First-principles data

[r2SCAN meta-GGA] V14N15 (P-6m2): average surface energy of the equilibrium crystal shape = 1.14 J/m^2, dominant facet family's share of the equilibrium crystal shape (ECS) area = 73 %, crystal elongation from the Wulff construction = 1
[r2SCAN meta-GGA] Th4Te5 (I4/m), face: (0 0 1): average surface energy of the equilibrium crystal shape = 0.51 J/m^2, dominant facet family's share of the equilibrium crystal shape (ECS) area = 59 %, particle flatness (Wulff model) = 1, crystal elongation from the Wulff construction = 1.19, Wulff shape sphericity Ψ = 0.84, ΔE_f (5 nm particle) = -1.157 eV per atom
[r2SCAN meta-GGA] Ba4Ge3O10 (C2/c), face: (1 1 4): average surface energy of the equilibrium crystal shape = 0.60 J/m^2, dominant facet family's share of the equilibrium crystal shape (ECS) area = 31 %, particle flatness (Wulff model) = 1.34, crystal elongation from the Wulff construction = 1.05, Wulff shape sphericity Ψ = 0.88, ΔE_f (5 nm particle) = -2.465 eV per atom
[r2SCAN meta-GGA] La3Co4Si3BI (Imm2): average surface energy of the equilibrium crystal shape = 0.60 J/m^2, dominant facet family's share of the equilibrium crystal shape (ECS) area = 66 %, particle flatness (Wulff model) = 4.04, crystal elongation from the Wulff construction = 1.01, Wulff shape sphericity Ψ = 0.68, ΔE_f (5 nm particle) = -0.570 eV per atom
[r2SCAN meta-GGA] 4H-Si: average surface energy of the equilibrium crystal shape = 1.56 J/m^2, dominant facet family's share of the equilibrium crystal shape (ECS) area = 47 %, particle flatness (Wulff model) = 1, crystal elongation from the Wulff construction = 1.11, Wulff shape sphericity Ψ = 0.97, ΔE_f (5 nm particle) = 0.246 eV per atom [measured: Si (Fd-3m): surface energy 1.24 J/m²]
[r2SCAN meta-GGA] Zr11TiGe2N4Te2 (Pmm2): average surface energy of the equilibrium crystal shape = 1.38 J/m^2, dominant facet family's share of the equilibrium crystal shape (ECS) area = 31 %, particle flatness (Wulff model) = 1.6, crystal elongation from the Wulff construction = 1.23, Wulff shape sphericity Ψ = 0.89, ΔE_f (5 nm particle) = -1.040 eV per atom
[r2SCAN meta-GGA] BiInO3 (Pnma): average surface energy of the equilibrium crystal shape = 0.63 J/m^2, dominant facet family's share of the equilibrium crystal shape (ECS) area = 42 %, particle flatness (Wulff model) = 1.87, crystal elongation from the Wulff construction = 1.04, Wulff shape sphericity Ψ = 0.84, ΔE_f (5 nm particle) = -1.435 eV per atom
[r²SCAN+rVV10] CsPt3IrTe2S6 (P-3m1): average surface energy of the equilibrium crystal shape = 0.42 J/m^2, dominant facet family's share of the equilibrium crystal shape (ECS) area = 61 %, particle flatness (Wulff model) = 3.44, crystal elongation from the Wulff construction = 1, Wulff shape sphericity Ψ = 0.72, ΔE_f (5 nm particle) = -0.463 eV per atom
[r²SCAN+rVV10] ordered K0.5Li0.5YGeS3 (P21/m): average surface energy of the equilibrium crystal shape = 0.38 J/m^2, dominant facet family's share of the equilibrium crystal shape (ECS) area = 33 %, particle flatness (Wulff model) = 1.11, crystal elongation from the Wulff construction = 1.69, Wulff shape sphericity Ψ = 0.84, ΔE_f (5 nm particle) = -1.407 eV per atom
[r2SCAN meta-GGA] KNaCaLu4O8 (P21/m): average surface energy of the equilibrium crystal shape = 0.65 J/m^2, dominant facet family's share of the equilibrium crystal shape (ECS) area = 54 %, particle flatness (Wulff model) = 2.79, crystal elongation from the Wulff construction = 1.03, Wulff shape sphericity Ψ = 0.72, ΔE_f (5 nm particle) = -3.189 eV per atom
[r²SCAN+rVV10] simple hexagonal Sn: average surface energy of the equilibrium crystal shape = 0.60 J/m^2, dominant facet family's share of the equilibrium crystal shape (ECS) area = 30 %, particle flatness (Wulff model) = 1, crystal elongation from the Wulff construction = 1.29, Wulff shape sphericity Ψ = 0.96, ΔE_f (5 nm particle) = 0.206 eV per atom [measured: Sn (phase not stated): mean surface energy 0.685 J/m² (at high temperature, zero creep)]
[r2SCAN meta-GGA] TiV2N3 (P-3m1): average surface energy of the equilibrium crystal shape = 1.39 J/m^2, dominant facet family's share of the equilibrium crystal shape (ECS) area = 100 %, particle flatness (Wulff model) = 1, crystal elongation from the Wulff construction = 1, Wulff shape sphericity Ψ = 0.81, ΔE_f (5 nm particle) = -1.367 eV per atom
[DFT (PBEsol)] Th3Te (Pbcm): average surface energy of the equilibrium crystal shape = 0.57 J/m^2, dominant facet family's share of the equilibrium crystal shape (ECS) area = 62 %, particle flatness (Wulff model) = 2.98, crystal elongation from the Wulff construction = 1.05, Wulff shape sphericity Ψ = 0.71, ΔE_f (5 nm particle) = -0.230 eV per atom
[r²SCAN+rVV10] GeSb2Te5 (C2/m) (remark: with most of the surface rearranged): average surface energy of the equilibrium crystal shape = 0.16 J/m^2, dominant facet family's share of the equilibrium crystal shape (ECS) area = 43 %, particle flatness (Wulff model) = 1.06, crystal elongation from the Wulff construction = 1.03, ΔE_f (5 nm particle) = 0.054 eV per atom
[r²SCAN+rVV10] Ti6CoSi2 (P-62m), face: (0 0 1): average surface energy of the equilibrium crystal shape = 2.44 J/m^2, dominant facet family's share of the equilibrium crystal shape (ECS) area = 38 %, particle flatness (Wulff model) = 1.06, crystal elongation from the Wulff construction = 1, Wulff shape sphericity Ψ = 0.97, ΔE_f (5 nm particle) = -0.269 eV per atom
[DFT-LDA] Hf18Si19 (P-4m2): average surface energy of the equilibrium crystal shape = 1.69 J/m^2, dominant facet family's share of the equilibrium crystal shape (ECS) area = 40 %, particle flatness (Wulff model) = 1.41, crystal elongation from the Wulff construction = 1, Wulff shape sphericity Ψ = 0.84, ΔE_f (5 nm particle) = -0.597 eV per atom
[r2SCAN meta-GGA] LiReO4 (P-1): average surface energy of the equilibrium crystal shape = 0.16 J/m^2, dominant facet family's share of the equilibrium crystal shape (ECS) area = 29 %, particle flatness (Wulff model) = 1.13, crystal elongation from the Wulff construction = 1.33, Wulff shape sphericity Ψ = 0.85, ΔE_f (5 nm particle) = -1.976 eV per atom
[r²SCAN+rVV10] Ta2HS (P4/nmm), face: (0 0 1): average surface energy of the equilibrium crystal shape = 0.82 J/m^2, dominant facet family's share of the equilibrium crystal shape (ECS) area = 61 %, particle flatness (Wulff model) = 3.03, crystal elongation from the Wulff construction = 1, Wulff shape sphericity Ψ = 0.71, ΔE_f (5 nm particle) = -0.376 eV per atom
[r²SCAN+rVV10] CsLi2Zn10Al3 (P-62m): average surface energy of the equilibrium crystal shape = 0.60 J/m^2, dominant facet family's share of the equilibrium crystal shape (ECS) area = 45 %, particle flatness (Wulff model) = 1.81, crystal elongation from the Wulff construction = 1, Wulff shape sphericity Ψ = 0.85, ΔE_f (5 nm particle) = 0.048 eV per atom
[r2SCAN meta-GGA] NiSn (Cmcm): average surface energy of the equilibrium crystal shape = 0.93 J/m^2, dominant facet family's share of the equilibrium crystal shape (ECS) area = 28 %, particle flatness (Wulff model) = 1.02, crystal elongation from the Wulff construction = 1.27, Wulff shape sphericity Ψ = 0.92, ΔE_f (5 nm particle) = 0.023 eV per atom
[r2SCAN meta-GGA] HfTa3PbB4 (Immm): average surface energy of the equilibrium crystal shape = 0.66 J/m^2, dominant facet family's share of the equilibrium crystal shape (ECS) area = 82 %, particle flatness (Wulff model) = 8.1, crystal elongation from the Wulff construction = 1.21, Wulff shape sphericity Ψ = 0.47
[r2SCAN meta-GGA] Zr13C8Se8 (R-3m) (remark: with most of the surface rearranged): average surface energy of the equilibrium crystal shape = 0.95 J/m^2, dominant facet family's share of the equilibrium crystal shape (ECS) area = 54 %, particle flatness (Wulff model) = 1.39, crystal elongation from the Wulff construction = 1, Wulff shape sphericity Ψ = 0.87, ΔE_f (5 nm particle) = -1.114 eV per atom
[r2SCAN meta-GGA] RbCa6Nb16O32 (P2): average surface energy of the equilibrium crystal shape = 0.55 J/m^2, dominant facet family's share of the equilibrium crystal shape (ECS) area = 75 %, particle flatness (Wulff model) = 5.68, crystal elongation from the Wulff construction = 1.02, Wulff shape sphericity Ψ = 0.57, ΔE_f (5 nm particle) = -2.732 eV per atom
[r2SCAN meta-GGA] Ac6MoO12 (R-3): average surface energy of the equilibrium crystal shape = 0.61 J/m^2, dominant facet family's share of the equilibrium crystal shape (ECS) area = 68 %, particle flatness (Wulff model) = 1, crystal elongation from the Wulff construction = 1.13, Wulff shape sphericity Ψ = 0.88, ΔE_f (5 nm particle) = -3.272 eV per atom
[r²SCAN+rVV10] SbP (P2/m): average surface energy of the equilibrium crystal shape = 0.41 J/m^2, dominant facet family's share of the equilibrium crystal shape (ECS) area = 41 %, particle flatness (Wulff model) = 1.57, crystal elongation from the Wulff construction = 1.57, ΔE_f (5 nm particle) = 0.160 eV per atom
[r2SCAN meta-GGA] AcPd2 (Cmcm): average surface energy of the equilibrium crystal shape = 0.97 J/m^2, dominant facet family's share of the equilibrium crystal shape (ECS) area = 35 %, particle flatness (Wulff model) = 1.14, crystal elongation from the Wulff construction = 1.07, Wulff shape sphericity Ψ = 0.94, ΔE_f (5 nm particle) = -0.631 eV per atom
[r2SCAN meta-GGA] Na5SrGeSb5(PO4)12 (P2/m): average surface energy of the equilibrium crystal shape = 0.82 J/m^2, particle flatness (Wulff model) = 1.26, crystal elongation from the Wulff construction = 1.25, ΔE_f (5 nm particle) = -2.105 eV per atom
[r2SCAN meta-GGA] Sc4Zr5C6N2HF (R3m): average surface energy of the equilibrium crystal shape = 0.64 J/m^2, dominant facet family's share of the equilibrium crystal shape (ECS) area = 70 %, particle flatness (Wulff model) = 5.79, crystal elongation from the Wulff construction = 1, Wulff shape sphericity Ψ = 0.54, ΔE_f (5 nm particle) = -1.301 eV per atom
[r2SCAN meta-GGA] Ca3N2 (C2/m): average surface energy of the equilibrium crystal shape = 0.81 J/m^2, dominant facet family's share of the equilibrium crystal shape (ECS) area = 24 %, particle flatness (Wulff model) = 1.17, crystal elongation from the Wulff construction = 1.24, Wulff shape sphericity Ψ = 0.91, ΔE_f (5 nm particle) = -0.771 eV per atom
[r2SCAN meta-GGA] Ni2Cu7Be8Pb (P4/nmm): average surface energy of the equilibrium crystal shape = 0.55 J/m^2, dominant facet family's share of the equilibrium crystal shape (ECS) area = 79 %, particle flatness (Wulff model) = 6.95, crystal elongation from the Wulff construction = 1, Wulff shape sphericity Ψ = 0.53, ΔE_f (5 nm particle) = -0.059 eV per atom
[r2SCAN meta-GGA] LaHf2TaC2N2 (R-3m): average surface energy of the equilibrium crystal shape = 1.43 J/m^2, dominant facet family's share of the equilibrium crystal shape (ECS) area = 54 %, particle flatness (Wulff model) = 1.1, crystal elongation from the Wulff construction = 1, Wulff shape sphericity Ψ = 0.86, ΔE_f (5 nm particle) = -1.171 eV per atom
[DFT (PBEsol)] BiVO4 (P3221): average surface energy of the equilibrium crystal shape = 0.42 J/m^2, particle flatness (Wulff model) = 1, Wulff shape sphericity Ψ = 0.93, ΔE_f (5 nm particle) = -1.916 eV per atom